DFT results

Within HSE06 hybrid DFT, a regular Si-Si bond near the interface of SiO2 on Si(001) under 1.5% biaxial tension (1.6 Å inside Si, measured from interface 1, 1 O + 3 Si bonded) (remark: one site in one model; shallow levels aren't counted) is found to have a stable defect charge state q from VBM to CBM of Si of 0.00 e.
oxygen vacancy near the HfO₂/Si(001) interface (interface 1: HfO₂/top Si(001) face, depth into amorphous HfO₂: 3.8 Å, site coordination: 4 Hf) was studied in HISS (remark: one site in one model; shallow levels aren't counted; a lower structure may be missing), where its stable defect charge state q from VBM to CBM of Si equals 2 e.
an O vacancy near the interface of HfO2/SiO2 on Si(001) (0.1 Å into the amorphous SiO2 from interface 1, the upper (001) face of Si against SiO2, at a site bonded to 2 Si) was studied in r2SCAN meta-GGA (remark: one site in one model; shallow levels aren't counted), where its stable defect charge state q from VBM to CBM of Si equals 0.00 e.